With r2SCAN meta-GGA, we obtain for Au on Si's site next to B on Si's site in diamond cubic Si (space group Fd-3m) (net spin 2 μB at charge 0 and 3 μB at charge -1) (remark: the spin is unsure; the pair isn't bound at some charges; such barriers missed their lab check, and real ones can be far lower) a classical barrier for electron capture at charge state 0 (configuration-coordinate diagram) of 0.30 eV, a Marcus electron-capture barrier, q = 0 of 0.42 eV and a non-radiative hole-capture barrier by Marcus theory, starting from charge state -1 of 0.60 eV.
With DFT (PBEsol), we obtain for the band of the in-plane vibration of H bonded to three Mo (the lower in wavenumber of 2 such; one mode per cell) at the reacting site after the step SiHMe3 → SiMe3* + H* on clean (110) surface of molybdenum (1.1 nm² supercell) (remark: such values missed their lab check in r2SCAN+rVV10; the product may have lower forms) a harmonic vibrational frequency of 799 1/cm.
Calculations on the gas-phase ligand exchange Sn(CH3)3Cl + Al(CH3)3 → Sn(CH3)4 + Al(CH3)2Cl with PBE0-D3(BJ)//ωB97X-D3(BJ) (remark: not checked against measurements) yield an activation enthalpy ΔH‡ at 298 K for the singlet pathway from isolated reactants of 7.1 kJ/mol.
With DFT-LDA, we obtain for AlN (wurtzite), Hf content 6.25% of cation sites, compensating cation vacancies 2.08% of cation sites ((0001)-oriented film at -3% epitaxial strain, biaxial, one Al44Hf3N48 special quasirandom structure, uniform switching through the hexagonal layered (h-BN-type) phase) (remark: not checked against measurements) a polarization switching barrier of 559.1 meV per formula unit, an energy difference between the reversed and initial states at fixed dopant positions of 3.5 meV per formula unit and a P_sp (half the switching charge along c) of 144.8 μC/cm².
With r2SCAN+rVV10, we obtain for the reaction Br(g) → Br(surface) on Br-covered W(110) at a coverage of 1.2 Br atoms/nm², starting from the clean surface (surface unit cell of 0.85 nm²) (remark: this method missed its lab check) an integral reaction energy at this coverage, averaged from zero coverage of -4.07 eV.
With RPBE on r2SCAN geometries, we obtain for Ti migration by the vacancy mechanism in OsAl (space group Pm-3m) (starting from Ti on Os's site and a vacancy of Os, whose lowest pair has Ti moved to Al's site, rich limits set by the pure elements or spontaneous vacancies, ignoring other compounds) (remark: the same calculation in r2SCAN missed its lab check; an upper bound; diffusion in real samples may be far faster) a diffusion activation energy at the equilibrium vacancy concentration under Os-rich conditions of 3.80 eV and a diffusion activation energy at the equilibrium vacancy concentration under Al-rich conditions of 3.08 eV.
Calculations on β-Ga2O3 (C2/m) with Re on 8.33% of the Ga sites (3.2×10²¹ cm⁻³) (periodic array of neutral dopants, site beside 6 O, at the undoped r2SCAN lattice, no spin-orbit coupling) with LAK on r2SCAN geometries (remark: the same calculation in HSE06 missed its lab check; the band is ill-defined, so it's taken as rigid; dopant states pin the Fermi level, so the carrier count is an estimate) yield an E_F − E_V of 4.050 eV and a blue shift of the absorption edge of 0.790 eV.
With RPBE, we obtain for diffusion of Al within the plane of the Σ3 (112)/[1-10] symmetric tilt GB of FCC Rh (remark: the same calculation in r2SCAN missed its lab check) an activation energy for migration of the Al–vacancy pair on Rh sites along [1-10] of 0.85 eV, an activation energy for migration of the Al–vacancy pair on Rh sites along [11-1] of 0.92 eV, an E_m(Al_i) along [1-10], interstitial or interstitialcy of 1.02 eV and an E_m(Al_i) along [11-1], interstitial or interstitialcy of 1.58 eV.
With LAK on r2SCAN geometries, we obtain for an O atom (bonded to 2 In and 1 Zn; 2.50 Å from the defect) at interstitial H (charge +1; as a hydroxyl; nearest metals Zn at 2.3 Å, Ga at 2.5 Å, In at 2.6 Å, In at 3.4 Å and In at 3.4 Å) in amorphous In-Ga-Zn oxide (In:Ga:Zn = 4:1:1) (remark: such values missed their lab check; a learned potential made the glass; includes a lasting rearrangement of the glass) a ¹⁷O NMR quadrupolar coupling parameter C_Q of 3.71 MHz.
With harmonic transition-state theory on r2SCAN+rVV10//rev-vdW-DF2, we obtain for the reaction Ni(tmeda)Cl2* → NiCl2* + tmeda* on Al/Ni-terminated NiAl(110) precovered with 6.1 Cl per nm² (1.64 nm² cell, tmeda: tetramethylethylenediamine) (remark: the same calculation in rev-vdW-DF2 missed its lab check on clean surfaces' barriers; the barrier may be too high, as the path starts above the reactants' lowest state; the search may have missed a lower arrangement of the layer; the path may rise further; only an estimate, as no saddle converged; may be too fast, as any rise to the separated fragments isn't counted; may be bound too weakly, as this method favours another spin) a log10 k_fwd (s⁻¹) at 200 °C of 7.1, a log10 k_fwd (s⁻¹) at 300 °C of 8.0 and a log10 k_fwd (s⁻¹) at 400 °C of 8.7.
Calculations on Co(tmeda)Cl2 adsorbed on Si-terminated CoSi2(111) precovered with 8.1 H per nm² (1.49 nm² cell, tmeda: tetramethylethylenediamine) with rev-vdW-DF2 (remark: an adsorbed state may be short-lived; it may split as it lands; the layer has a lower arrangement that the search missed) yield a minimum Co-Co bond length between adsorbate and surface of 2.33 Å, a minimum adsorbate–surface Co–Si distance of 2.38 Å, a minimum adsorbate–surface N–Si distance of 2.28 Å, a minimum adsorbate–surface Cl–Si distance of 2.27 Å, a max. C-N bond length (adsorbate) of 1.49 Å and a r(C–C) within the adsorbate of 1.53 Å.
With HSE06 on r2SCAN+rVV10 geometries, we obtain for Lu-doped, O-deficient tetragonal Hf0.5Zr0.5O2 (P42/nmc) with Lu on 6.25% of cation sites and compensating vacancies on 1.56% of O sites (ε_xx = ε_yy = -2% referred to the polar phase's (111) plane, this phase's own lowest-energy orientation, one SQS realization, Hf15Zr15Lu2O63) (remark: not checked against measurements; the tetragonal cell is distorted, and is tetragonal only on average) a highest occupied energy level vs. that of the ferroelectric Pca2_1 film, aligned on the anions of -0.09 eV and a conduction band edge relative to that of the polar Pca21 film, with levels aligned at the anions of 0.80 eV.
Calculations on the ligand transfer F* + PCl3 → Cl* + PFCl2, which hands Cl to a top Hf atom (originally bonded to 5 F and 3 O) on F-terminated m-HfO2(-111) (18.3 F nm⁻²) (surface unit cell of 1.31 nm²) with r2SCAN+rVV10 (remark: the starting site has a lower form; the surface is metastable, as it has a lower form) yield a ZPE correction to the activation energy from the adsorbed state of -0.02 eV, a ΔZPE of the transition state relative to the separated reactants of 0.01 eV and a ΔZPE of adsorption before reaction of 0.03 eV.
Calculations on the gas-phase dissociative electron attachment e⁻ + BMe2(CH2SiMe3) → BMe(CH2SiMe3) + CH3⁻ with CCSD(T)//ωB97X-D3(BJ) (remark: not checked against measurements) yield a 0 K thermochemical limit for the reaction of 4.34 eV.
With HSE06 on r2SCAN geometries, we obtain for a Zn atom (neighbours O at 1.92, 2.00 and 2.45 Å; H at 1.61 Å; nearest metal Zn at 2.75 Å; 1.61 Å from the defect) at an O vacancy with one H 2.5 Å away (charge -1; as H on metal; the missing O was bonded to 1 Ga and 2 Zn; the metals nearest to the vacant site are Zn at 1.3 Å, Ga at 1.7 Å, Ga at 2.8 Å, Zn at 2.9 Å and Zn at 3.4 Å) in a-InGaZnO (In:Ga:Zn = 1:3:6) (remark: such values missed their lab check; a learned potential made the glass; metals trap two of the electrons, and in HSE06 such forms are almost never as stable as charge +1) a ⁶⁷Zn NQCC (C_Q) of 34.6 MHz and an EFG asymmetry parameter η of 0.61.
Calculations on a Ga atom (neighbours O at 1.86, 1.92, 1.94, 2.04, 2.10 and 2.21 Å; nearest metal Ga at 2.75 Å) in amorphous In-Ga oxide (In:Ga = 1:1) (defect-free, quenched sample 6) with LAK ΔSCF on r2SCAN geometries (remark: not checked against measurements; a learned potential made the glass) yield a Ga 2p chemical shift in binding energy, referenced to the average of all Ga sites in the defect-free film of -0.26 eV.
With r2SCAN meta-GGA, we obtain for a pair made of a C atom occupying an O lattice site and a Ti atom occupying a Hf lattice site (C_O–Ti_Hf) in ordered Hf0.5Zr0.5O2 (space group Pc, monoclinic) (polar orthorhombic phase, Hf and Zr in alternate (001) planes, charge -2, on the O site with 2 Hf at 2.12 to 2.24 Å and 2 Zr at 2.15 to 2.26 Å, atom: C with 1 Ti at 1.88 Å, 2 Zr at 2.16 to 2.21 Å and 1 Hf at 2.21 Å, part of the defect) a ground-state Bader charge of C of -1.60 e.
Calculations on the gas-phase conversion of Mo(NH2)Cl3 to Mo(NH2)2Cl2 via protonolysis by NH3 with release of HCl with collision-limit rate theory on CCSD(T)//ωB97X-D3(BJ) (remark: the same calculation in ωB97M-V missed its lab check on rates; no saddle was found, and the real rate may be far lower; the pair may be trapped as a complex) yield a log10 of an upper limit on the rate constant (cm³ molecule⁻¹ s⁻¹) at 100 °C in the high-pressure limit of -17.0, a log10 of an upper limit on the rate constant (cm³ molecule⁻¹ s⁻¹) at 200 °C in the high-pressure limit of -15.4, a log10 of an upper limit on the rate constant (cm³ molecule⁻¹ s⁻¹) at 300 °C in the high-pressure limit of -14.3 and a log10 of an upper limit on the rate constant (cm³ molecule⁻¹ s⁻¹) at 400 °C in the high-pressure limit of -13.5.
With r2SCAN meta-GGA, we obtain for interstitial Ag in amorphous Ga2O3 (q = +2, midgap Fermi level, mean over the most stable site in each supercell) (remark: not checked against measurements; a learned potential made the glass) a solution energy with bulk silver as the reference state of 0.94 eV and an incorporation energy relative to an isolated Ag atom of -1.93 eV.
With r2SCAN meta-GGA, we obtain for an O atom (bonded to 3 In and 1 Zn; 2.86 Å from the defect) at interstitial H (charge -1; as H on metal; nearest metals Zn at 1.7 Å, In at 1.9 Å, In at 2.3 Å, In at 3.1 Å and In at 3.4 Å) in a-InZnO (In:Zn = 5:1) (remark: not checked against measurements; a learned potential made the glass; usually not the lowest form at this charge; without the cell's charged background, about 0.2 eV higher per unit of positive charge; with the core hole its sign may differ) an O 1s BE shift (initial state only) vs. mean O BE of the defect-free film of 0.04 eV and an initial-state ΔBE(O 1s) vs. the same atom without the defect of -0.08 eV.
With r2SCAN meta-GGA, we obtain for a near-interfacial Si DB (back bonds to 2 O and 1 Si) in the SiO2/Si0.75Ge0.25(110) structure with Si0.75Ge0.25 constrained in-plane to the Si lattice (1.4 Å into the amorphous SiO2 from interface 1, total charge 0, reaction: Si-F + H2O → Si-OH + HF) (remark: one path at one site in one model; an end point may not be fully relaxed; not checked against measurements) a FS energy vs. lone neutral passivated center and H2O(g) of 0.14 eV.
Calculations on a near-interfacial V_O center in the Al2O3 (amorphous)/β-Ga2O3(-201) stack (at a depth of 1.4 Å in amorphous Al2O3 from interface 1, 3-fold coordinated by Al) with HSE06 hybrid DFT (remark: one site in one model) yield a net spin moment, q = 0 of 0.00 μB and a smallest Al-Al interatomic distance across the vacant site (charge state 0) of 2.96 Å.
With HSE06+D3(BJ), we obtain for an O dangling bond (backed by one Si) with added H near the interface of amorphous SiO2 on monolayer MoS2 (0.5 Å into the a-SiO2 from interface 1) (remark: one site in one model; includes a wider rearrangement of the stack; a lower structure may be missing; this method missed its lab check) an energy released on binding a free H atom, with the defect in charge state 0 both before and after of 4.97 eV, a binding energy relative to a free H atom, positive if bound, Fermi level at the valence-band top of 1L MoS2 of 3.72 eV and a H binding energy vs. the free atom, positive when bound, E_F at the 1L-MoS2 mid-gap of 4.78 eV.
With PBEsol ΔSCF on r2SCAN geometries, we obtain for a pair made of an Al atom occupying an Y lattice site and a Ge atom occupying an Y lattice site (Al_Y–Ge_Y) in cubic yttrium oxide (space group Ia-3, cubic) (charge -1, on the Y site with 6 O at 2.25 to 2.33 Å and the Y site with 6 O at 2.28 Å, atom: O with 1 Al at 1.80 Å and 2 Y at 2.28 to 2.40 Å, 1.8 Å from the defect) (remark: such values missed their lab check) an O 1s core-level shift (CLS) referenced to the ideal bulk crystal of -0.73 eV.
Calculations on B on Mg's site next to Na on Mg's site in MgO (space group Fm-3m) (charge +1, spin 1/2, about C1 symmetry, nucleus: Na with 6 O at 2.20 to 2.28 Å, part of the defect, 2.27 Å from the atom with the most spin) with HSE06 hybrid DFT (remark: the isotropic part lacks core polarization) yield an isotropic ²³Na HFCC of -2.37 MHz and an axial component (A∥ − A_iso)/2 of the sodium-23 hyperfine tensor of 2.47 MHz.
With r2SCAN meta-GGA, we obtain for an O atom (bonded to 2 Ga and 1 Zn; 2.45 Å from the defect) at an O vacancy with one H 2.0 Å away (charge -1; as H on metal; the missing O was bonded to 2 Ga and 2 Zn; the metals nearest to the vacant site are Ga at 1.5 Å, Zn at 1.6 Å, Ga at 2.0 Å, Zn at 2.7 Å and Zn at 2.8 Å) in a-GaZnO (Ga:Zn = 2:1) (remark: such values missed their lab check; a learned potential made the glass; metals trap two of the electrons) a ¹⁷O NMR quadrupolar coupling parameter C_Q of 5.17 MHz and an EFG asymmetry parameter η of 0.37.
With HSE06 on r2SCAN geometries, we obtain for a Ga atom (bonded to 4 O; 3.86 Å from the defect) at interstitial H (charge -1; as a hydroxyl; nearest metals Ga at 2.5 Å, In at 2.7 Å, Ga at 2.8 Å, Ga at 3.0 Å and In at 3.1 Å) in a-InGaO (In:Ga = 1:2) (remark: such values missed their lab check; a learned potential made the glass; metals trap two of the electrons, and in HSE06 such forms are almost never as stable as charge +1) a ⁷¹Ga quadrupole coupling C_Q (eQV_zz/h) of 24.1 MHz.
Calculations on a surface O atom (bonded to Sn, and to Ti of the adsorbate; level with the adsorbate-free surface's top heavy atom) beside the adsorbed product of the step O-H* + TiCl4 → O-TiCl3* + HCl on hydroxylated rutile SnO2(110), with 4.7 terminal OH and 4.7 bridging OH per nm² (coverage 0.78 per nm²) with r2SCAN+rVV10 (remark: the product may have lower forms) yield a d_O-Sn of 2.01 Å and a substrate–adsorbate bond distance d(O–Ti) of 1.73 Å.
Calculations on the reaction P-O + HBr → P-Br + H-O of one molecule with one P-O bond in phosphosilicate glass (PSG) with P:Si = 1:8 (Si32P4O74 model) (single representative site, bond length 1.56 Å, bond angle 127° at the leaving O, nearest neighbors 4 O for the attacked P and 1 P and 1 Si for the leaving O) with r2SCAN+rVV10 (remark: the glass is a bond-switching model) yield a ZPE(pre-reaction complex) − ZPE(free molecule) − ZPE(empty glass) of 0.04 eV and a reaction-energy zero-point correction ΔZPE (free gas and pristine glass as reference) of 0.13 eV.
With RPBE//rev-vdW-DF2, we obtain for the reaction H2O* + O* → 2 OH* on Ni/Si-terminated NiSi(111) precovered with 13.0 O per nm² (1.16 nm² surface supercell) (remark: the layer has a lower arrangement that the search missed; the surface itself rearranges; the layer rearranges into a lower form than its reference; may include a further rebuilding of the surface; the top lies below the separated reactants or products) a coverage-induced shift of the transition-state energy from its clean-surface value, both relative to the gas phase of -1.75 eV.
Calculations on a Gd-on-Ge substitution in argutite (germania) with HSE06 hybrid DFT (remark: not checked against measurements) yield a PL band width W(300 K) for electron capture by the 0 state of 0.72 eV.
Calculations on the Ti–O bond-breaking reaction between HF2⁻ and Ti(OSiH3)2(OH)-OSiH3 (titanium silicate in the cluster approximation) under aqueous conditions (with 3 extra explicit water molecules and 1 M etchant, route where the new group first attaches to the metal) with ωB97M-V/C-PCM//B3LYP-D4 (remark: this method missed its lab check; includes the metal's uptake of water; the metal may hold too few waters; forms with a further bridge, which can be much lower, were left out) yield a Gibbs free energy of the reactant complex relative to the separated reactants at 25 °C of 14.4 kJ/mol, a G_rel of the Ti–F bond-forming, H-transfer transition state TS1 (25 °C, zero at separated reactants) of 22.4 kJ/mol, a G(first intermediate) − G(separated reactants) at 25 °C (intermediate with the bond intact and a new non-water group on the metal) of -26.6 kJ/mol, a ΔG_TS2 relative to the free reactants (Ti-F bond forming, T = 25 °C) of 16.0 kJ/mol, a ΔG of the second intermediate vs. separated reactants (bond intact, new ligand other than H2O on the metal, 25 °C) of -51.2 kJ/mol and a ΔG(separated reactants → H-transfer TS3) at 25 °C of -7.5 kJ/mol.